First-principles data

At the HSE06 on r2SCAN geometries level, an O atom (bonded to 1 In and 2 Ga at 1.85 to 2.18 Å) in amorphous ternary oxide containing indium and gallium in a mole ratio of 2 to 1 (pristine, quenched model 8) (remark: such values missed their lab check; a learned potential made the glass) shows a ¹⁷O NMR quadrupolar coupling parameter C_Q of 7.08 MHz.
According to LAK on r2SCAN geometries, an O atom (bonded to 4 Zn; 3.90 Å from the defect) at an O vacancy (charge 0; the missing O was bonded to 1 In and 3 Zn; nearest metals Zn at 1.6 Å, Zn at 2.1 Å, Zn at 2.3 Å, In at 2.6 Å and Zn at 3.3 Å) in amorphous ternary oxide containing indium and zinc in a mole ratio of 1 to 5 (remark: such values missed their lab check; a learned potential made the glass) has a ¹⁷O NMR quadrupolar coupling parameter C_Q of 1.22 MHz.
At the LAK on r2SCAN geometries level, an O atom (bonded to 2 In and 2 Ga; 3.00 Å from the defect) at an O vacancy (charge 0; the missing O was bonded to 3 In and 1 Ga; nearest metals In at 1.5 Å, Ga at 1.8 Å, In at 2.3 Å, In at 2.4 Å and Zn at 3.0 Å) in amorphous In-Ga-Zn oxide (In:Ga:Zn = 3:1:2) (remark: such values missed their lab check; a learned potential made the glass; it may ionize in a larger cell) shows a ¹⁷O NMR quadrupolar coupling parameter C_Q of -2.71 MHz.
According to HSE06 on r2SCAN geometries, an O atom (bonded to 3 In at 2.05 to 2.28 Å) in In-Ga-Zn oxide (amorphous, 3:2:1 metal atomic ratio) (pristine, quenched model 5) (remark: such values missed their lab check; a learned potential made the glass) has a ¹⁷O NMR quadrupolar coupling parameter C_Q of 5.24 MHz.